{"formula": "otherwise clean GaN(10-10) surface", "case": "reaction H* + H* → H2(g) (recombinative desorption) at two top atoms that face each other across a trough (Ga-H and N-H), 1.32 nm² cell", "xc": "r2SCAN+rVV10", "transition-state interatomic distance of the H–H bond made in the reaction [Å]": 0.87, "transition-state interatomic distance of the Ga–H bond broken in the reaction [Å]": 1.91, "transition-state interatomic distance of the N–H bond broken in the reaction [Å]": 1.63, "lower-bound estimate of the transition structure's imaginary frequency [1/cm]": 458}
{"formula": "H-passivated diamond(110)", "case": "reaction H* + H* → H2(g) (recombinative desorption) at two bonded surface atoms (C-H and C-H), 1.07 nm² cell", "xc": "r2SCAN+rVV10", "remark": "its electronic state is in doubt; the saddle may be that of another motion", "transition-state interatomic distance of the H–H bond made in the reaction [Å]": 1.98, "transition-state interatomic distance of the C–H bond broken in the reaction, smaller of two values [Å]": 1.10, "transition-state interatomic distance of the C–H bond broken in the reaction, larger of two values [Å]": 3.12, "lower-bound estimate of the transition structure's imaginary frequency [1/cm]": 224}
{"formula": "2×1-reconstructed 3C-SiC(001) surface, otherwise fully H-terminated", "case": "reaction H(g) + NH2* → NH* + H2(g) (abstraction by a radical) at a surface Si atom, a neighbouring Si bears H, 1.52 nm² cell", "xc": "r2SCAN+rVV10", "transition-state interatomic distance of the H–H bond made in the reaction [Å]": 0.91, "transition-state interatomic distance of the N–H bond broken in the reaction [Å]": 1.29, "lower-bound estimate of the transition structure's imaginary frequency [1/cm]": 1336}